DFT results

According to r2SCAN+U, parabrandtite (Ca₂Mn(AsO₄)₂·2H₂O) has an E_f of -1.97 eV/atom. According to r2SCAN+U, MnSb₂O₆Te [C2/c, monoclinic] has an E_f of -1.42 eV/atom. At the r2SCAN meta-GGA level, CoNiP [Pnma] shows an E_f of -0.44 eV/atom. At the r2SCAN+U level, CoSO₄ [F4̄3m, cubic] shows an E_f of -1.42 eV/atom. In the lab, CoSO4 (phase not stated) shows a formation enthalpy of -888.3 kJ/mol (298 K). According to r2SCAN+rVV10, BeTe [R-3m] has an E_f of -0.35 eV/atom. At the r2SCAN meta-GGA level, Fe₅C₂ [C2/c, monoclinic] shows an E_f of 0.17 eV/atom. At the r2SCAN meta-GGA level, Y₂PtGe [P2₁/m, monoclinic] shows an E_f of -1.20 eV/atom. According to r2SCAN+U, Cs3Rb2PuO6 [C2/m] has an E_f of -2.04 eV/atom.